crystal, space group, theory, remark, result
Sr2Pd4Ga3Si, P-4m2, r2SCAN, -, average net Bader charge per Sr atom 1.41 e; average net Bader charge per Pd atom -0.90 e; average net Bader charge per Ga atom 0.23 e; average net Bader charge per Si atom 0.09 e
MgHfRh2Ga2, "P-3m1, No. 164", r2SCAN, -, spectral extent of optical hyperbolicity 0.00 eV; ⟨ε2^inter⟩ (800–2500 nm) 30
BaLaPt, "P-3m1, No. 164", r²SCAN+rVV10, -, total DOS at the Fermi energy calculated with SOC 0.90 per eV per atom
Ni3Pt2Au, "P4/mmm, No. 123", r2SCAN, -, average net Bader charge per Ni atom 0.40 e; average net Bader charge per Pt atom -0.43 e; average net Bader charge per Au atom -0.34 e
Bi3Te2Cl10, P-1, HSE06, -, theoretical band gap 1.74 eV
TiNbZn4, "Pmmm, No. 47", r2SCAN, -, mean Ti Bader volume 11.8 Å^3; mean Nb Bader volume 15.9 Å^3; mean Zn Bader volume 15.7 Å^3
NiCu2Zn2, Cmmm, r2SCAN, -, average net Bader charge per Ni atom -0.24 e; average net Bader charge per Cu atom -0.07 e; average net Bader charge per Zn atom 0.19 e
Ag7PbF12, "Cm, No. 8", r2SCAN, -, total spin magnetic moment with spin-orbit coupling 2.95 μB per formula unit
LaAl12, "I4/mmm, No. 139", r2SCAN, -, La 5d PDOS at EF (states/eV/La atom) 0.69; La 4f PDOS at EF (states/eV/La atom) 0.14; Al 3p PDOS at EF (states/eV/Al atom) 0.25
Zr3Co2Zn3, "P-62m, No. 189", r2SCAN, -, enthalpy of formation -0.27 eV/atom
CaIr2Al10, "Cmcm, No. 63", r2SCAN, -, enthalpy of formation -0.58 eV/atom
In2GaCrO6, "R3, No. 146", r²SCAN + spin-orbit coupling, -, magnetic anisotropy constant K 0.017 MJ/m³; MAE 0.012 meV per magnetic atom; spin-only saturation magnetization μ₀M_s 0.32 T
RbAgI2, "Cmcm, No. 63", r²SCAN+rVV10, -, "electron effective mass mn* (density of states) 0.32 m_0; 300 K effective density of conduction-band states NC 4.4e+18 per cm³; energy offset of the second conduction band from the first 1.27 eV; effective hole mass 1.2 m_0; m*_DOS,h 3.5 m_0; effective density of states in the valence band at 300 K 1.7e+20 per cm³"
Sr2CaUO6, "P2_1/c, No. 14", HSE06, -, theoretical band gap 4.14 eV
Ba2PuO2(PO4)2, "C2/m, No. 12", r2SCAN, -, electron m* (∥ b) 2.7 m_0
TlMgSbCl6, P312, r²SCAN+rVV10, -, enthalpy of formation -1.47 eV/atom
LiCmMo2O8, "I-4, No. 82", r2SCAN, -, number of electrons in occupied 6d states per curium atom 1.1; occupied Cm 6d band center relative to the VBM -3.61 eV; number of electrons in occupied 5f states per curium atom 7.1; occupied Cm 5f band center relative to the VBM -0.57 eV; molybdenum 4d occupation number per atom 3.4; barycentre of the filled part of the Mo 4d band referenced to the valence band edge Ev -4.42 eV
Mg2PdSn2, "I4_1/amd, No. 141", r2SCAN, -, imaginary dielectric function ε2 (interband only) at 0.5 eV 46; imaginary dielectric function ε2 (interband only) at 0.75 eV 31; imaginary dielectric function ε2 (interband only) at 1 eV 21; imaginary dielectric function ε2 (interband only) at 1.25 eV 16; imaginary dielectric function ε2 (interband only) at 1.5 eV 17; imaginary dielectric function ε2 (interband only) at 2 eV 37
ScAu7Zn5, "Imm2, No. 44", r2SCAN, -, enthalpy of formation -0.32 eV/atom
MnTiV2O6, "P1, No. 1", r²SCAN+U, -, mh* (25° from b*) 3.7 m_0; mh at 8° to [001] 7.7 m_0; effective mass of holes at an angle of 15° to [11−1] 16 m_0
TlRhMo2O8, "P-3m1, No. 164", r2SCAN, -, mean Tl Bader volume 28.3 Å^3; mean Rh Bader volume 11.3 Å^3; mean Mo Bader volume 11.7 Å^3; mean O Bader volume 16.9 Å^3
ordered Cs0.5Na0.5BCl4, "P-3, No. 147", r²SCAN+rVV10 shifted to the HSE06 gap, -, threshold energy for direct absorption of 1 per micrometer 7.61 eV; theoretical excess of the optical onset over the energy gap 0.13 eV; threshold energy for direct absorption of 10 per micrometer 7.89 eV; direct absorption coefficient at 589 nm 0.00 per μm; maximum theoretical PV efficiency for a 0.5-micrometer-thick absorber (direct absorption only) 0.0 %
ordered Cs1.5Na0.5US3, "C2/m, No. 12", r²SCAN+rVV10, -, bandgap calculated with spin–orbit coupling (SOC) 0.14 eV
La2Zn5Si3, "P4mm, No. 99", r2SCAN, "metallic, and in good metals electrons carry most of the heat", B/G ratio 1.59; longitudinal wave speed cL 5.10 km/s; shear-wave speed cs 2.99 km/s; mean acoustic wave velocity 3.31 km/s; TD 372 K; minimal lattice thermal conductivity (k_min) 0.88 W/m·K
Sr2CaPd3Bi4, "P-4m2, No. 115", r²SCAN+rVV10, -, ⟨ε2^inter⟩ (800–2500 nm) 25
Cd2SiS4, "I-42m, No. 121", r²SCAN+rVV10, -, E(VB) − E(VB−1) 0.49 eV
Tl2SnTeSe, "P2_1/m, No. 11", r²SCAN+rVV10, -, enthalpy of formation -0.38 eV/atom
GeSbTe, Pnna, r²SCAN+rVV10, -, mean Ge Bader volume 22.1 Å^3; mean Sb Bader volume 33.9 Å^3; mean Te Bader volume 41.2 Å^3
Cs2ReCl4F2, "C2/m, No. 12", r²SCAN+rVV10, -, hole effective mass along a 5.1 m_0; hole effective mass along b 14 m_0
Sc5NiAg4, "P4/mmm, No. 123", r2SCAN, -, K0 93 GPa
NaCuPtO4, Imma, r2SCAN, -, formation energy relative to the convex hull 0.0 meV/atom; E_coh 4.09 eV/atom; mass per unit volume 6.98 g/cc; formation energy with SOC -0.957 eV/atom
Rb4PdAs2S8, P-1, r²SCAN+rVV10, -, "electron effective mass mn* (density of states) 2.5 m_0; 300 K effective density of conduction-band states NC 9.9e+19 per cm³; energy offset of the second conduction band from the first 0.40 eV; effective hole mass 4.5 m_0; m*_DOS,h 6.5 m_0; effective density of states in the valence band at 300 K 4.2e+20 per cm³"